Crystal	Case	Method	Remark	log10 of the net turnover frequency in s⁻¹ at 150 °C, neglecting competing reactions	log10 of the net turnover frequency in s⁻¹ at 250 °C, neglecting competing reactions	log10 of the net turnover frequency in s⁻¹ at 350 °C, neglecting competing reactions	log10 of the net turnover frequency in s⁻¹ at 450 °C, neglecting competing reactions
methylated a-SiO2 (SiOCH model) with 2.8 Si-CH3 and 1.4 OH per nm²	reaction O-H* + SiMe2(nBu)(NMe2) → O-SiMe2(nBu)* + HNMe2 (SiMe2(nBu)(NMe2) = butyl(dimethylamino)dimethylsilane), 1.45 nm² slab cell, gas phase at 10 Pa	transition-state theory on optB88-vdW//r2SCAN+rVV10	r2SCAN+rVV10 missed its lab check on sticking probabilities; one patch of a glass that a learned potential made; the slab may have a lower form	3.7	2.6	1.6	0.8